{"formula": "monoclinic InAlTe₃", "sg": "Cc, monoclinic", "xc": "r2SCAN+rVV10 shifted to the HSE06 gap", "calculated onset above band gap [eV]": 0.33, "onset of direct absorption at 10 per μm [eV]": 2.23, "direct absorption at 589 nm [per μm]": 5.2, "efficiency of an ideal solar cell 0.5 μm thick by direct absorption [%]": 19.4}
{"formula": "rhombohedral NaNpSe₂", "sg": "R3̄m, rhombohedral", "xc": "r2SCAN+rVV10 shifted to the HSE06 gap", "calculated onset above band gap [eV]": 0.35, "onset of direct absorption at 10 per μm [eV]": 1.76, "efficiency of an ideal solar cell 0.5 μm thick by direct absorption [%]": 22.4}
{"formula": "monoclinic BiSnS₂Cl", "sg": "C2/m, monoclinic", "xc": "r2SCAN+rVV10 shifted to the HSE06 gap", "calculated onset above band gap [eV]": 0.26, "onset of direct absorption at 10 per μm [eV]": 1.87, "direct absorption at 589 nm [per μm]": 22, "efficiency of an ideal solar cell 0.5 μm thick by direct absorption [%]": 24.8}
{"formula": "orthorhombic CaGdCuTeSe₂", "sg": "Cmcm, orthorhombic", "xc": "r2SCAN+rVV10 shifted to the HSE06 gap", "calculated onset above band gap [eV]": 0.77, "onset of direct absorption at 10 per μm [eV]": 2.95, "direct absorption at 589 nm [per μm]": 0.57, "efficiency of an ideal solar cell 0.5 μm thick by direct absorption [%]": 16.4}